{"formula": "Si3C", "sg": "#160", "case": "(11-20) facet, 5.1 Å slab", "xc": "PET-OMat-S (machine-learned potential)", "surface energy [J/m2]": 1.08}
{"formula": "Co", "sg": "#225", "case": "(110) facet, 6.2 Å slab", "xc": "MEAM (force field)", "surface energy [J/m2]": 2.09, "observed": "Co (Fm-3m): mean surface energy 1.95 J/m² (solid-vapour, near melting point)"}
{"formula": "Al2PAs", "sg": "#160", "case": "(11-20) facet, 5.9 Å slab", "xc": "SevenNet-l3i5 (machine-learned potential)", "surface energy [J/m2]": 0.82}
{"formula": "AlTaO4", "sg": "#12", "case": "(001) facet, 18.4 Å slab", "xc": "PBEsol", "surface energy [J/m2]": 0.89}
{"formula": "Ag3Cd", "sg": "Pnnm", "case": "(100) surface, 5.0 Å film", "xc": "MACE-MPA-0 (machine-learned potential)", "surface energy [J/m2]": 0.64}
{"formula": "face-centered cubic Cu", "case": "(001) facet, 10.9 Å slab", "xc": "PET-OMat-S (machine-learned potential)", "surface energy [J/m2]": 1.60, "observed": "Cu (Fm-3m): mean surface energy 1.67 J/m² (near melting point)"}
{"formula": "Al3BP4", "sg": "#8", "case": "(010) facet, 9.3 Å slab", "xc": "MACE-MPA-0 (machine-learned potential)", "surface energy [J/m2]": 0.58}
{"formula": "CoNiSi4", "sg": "R-3m", "case": "(11-20) surface, 3.8 Å film", "xc": "PBEsol", "surface energy [J/m2]": 1.74}
{"formula": "wurtzite CdO", "case": "(10-10) facet, 9.4 Å slab", "xc": "PBEsol", "surface energy [J/m2]": 0.79, "observed": "CdO (Fm-3m): mean surface energy 0.5 J/m² (rough surface enthalpy from heat of dissolution of powder, heat of solution calorimetry)"}
{"formula": "PtAuSn2", "sg": "P-3m1", "case": "(11-20) surface, 6.4 Å film", "xc": "PET-OMAD-S (machine-learned potential)", "surface energy [J/m2]": 0.95}
{"formula": "HfTi5N6", "sg": "C2/m", "case": "(100) surface, 13.6 Å film", "xc": "MACE-MPA-0 (machine-learned potential)", "surface energy [J/m2]": 2.52}
{"formula": "Mg2Cl3Br", "sg": "P-6m2", "case": "(11-20) surface, 10.8 Å film", "xc": "LDA", "remark": "doubtful: it includes the strain energy of another functional's geometry", "surface energy [J/m2]": 0.19}